First-principles data

crystal & symmetry & system & method & remark & three-axis-averaged transverse orbital Δρ/ρ(0) at Bℓ = 100 T nm (ℓ the mean free path) [%] & three-axis-averaged transverse orbital Δρ/ρ(0) at Bℓ = 1000 T nm (ℓ the mean free path) [%] & three-axis-averaged longitudinal orbital magnetoresistance at Bλ = 100 T·nm [%] & three-axis-averaged longitudinal orbital magnetoresistance at Bλ = 1000 T·nm [%] \\
\hline
antiperovskite Ti3InC & Pm-3m & r2SCAN structure & r²SCAN + Boltzmann transport with a constant mean free path & not checked against measurements & 0.23 & 16 & 0.020 & 0.81 \\
Nb4AlC3 MAX phase & - & r2SCAN lattice parameters and atomic positions & r²SCAN + SOC + Boltzmann transport with a constant mean free path & not checked against measurements & 4.3 & 110 & 0.54 & 6.3 \\
Li5Ni3N3 & P-62m & r2SCAN lattice parameters and atomic positions & LAK + Boltzmann transport with a constant mean free path & not checked against measurements & 1.4 & 70 & 0.96 & 36 \\
zvyagintsevite (Pd3Pb) & - & r2SCAN lattice parameters and atomic positions & PBEsol + Boltzmann transport with a constant mean free path & not checked against measurements & 3.8 & 93 & 0.88 & 4.8 \\
SrPtSb & P-6m2 & r2SCAN lattice parameters and atomic positions & LAK + Boltzmann transport with a constant mean free path & not checked against measurements; without dispersion, so weakly bound layers or chains may lie too far apart & 0.13 & 8.1 & 0.033 & 2.0 \\
Bi2Ir2O7 & Fd-3m & r2SCAN structure & r²SCAN + SOC + Boltzmann transport with a constant mean free path & not checked against measurements & 2.1 & 41 & 0.44 & 7.5 \\
Ca3Ir4Si4 & I-43m & r2SCAN lattice parameters and atomic positions & r²SCAN + Boltzmann transport with a constant mean free path & not checked against measurements & 2.4 & 63 & 1.6 & 32 \\
V8N & P4_2/mnm & r2SCAN lattice parameters and atomic positions & r²SCAN + Boltzmann transport with a constant mean free path & not checked against measurements & 3.9 & 73 & 1.6 & 24 \\
Zr4NiP & P4/mcc & r2SCAN structure & LAK + Boltzmann transport with a constant mean free path & not checked against measurements & 5.5 & 120 & 2.2 & 29 \\
Pt9Cu3B5 & P-62m & r2SCAN lattice parameters and atomic positions & HSE06 + Boltzmann transport with a constant mean free path & not checked against measurements & 1.6 & 53 & 0.70 & 23 \\
cubic ReO3 & Pm-3m & r2SCAN structure & r²SCAN + Boltzmann transport with a constant mean free path & not checked against measurements & 0.36 & 12 & 0.089 & 1.9 \\
C14 Laves phase CaCd2 & - & r2SCAN lattice parameters and atomic positions & r²SCAN + SOC + Boltzmann transport with a constant mean free path & not checked against measurements & 4.5 & 87 & 1.6 & 20 \\
CaNiIn4 & Cmcm & r²SCAN meta-GGA geometry, axes labelled b, c, a from longest to shortest & LAK + Boltzmann transport with a constant mean free path & not checked against measurements & 2.8 & 62 & 1.0 & 16 \\
cubic niobium(IV) carbide & - & r2SCAN lattice parameters and atomic positions & LAK + Boltzmann transport with a constant mean free path & not checked against measurements & 0.25 & 11 & 0.090 & 2.9 \\
NaBa2O & Cmme & r²SCAN meta-GGA geometry, axes labelled b, c, a from longest to shortest & PBEsol + Boltzmann transport with a constant mean free path & not checked against measurements; without dispersion, so weakly bound layers or chains may lie too far apart & 2.2 & 44 & 0.99 & 18 \\
α-V3S & - & r2SCAN lattice parameters and atomic positions & PBEsol + Boltzmann transport with a constant mean free path & not checked against measurements & 1.7 & 54 & 0.97 & 25 \\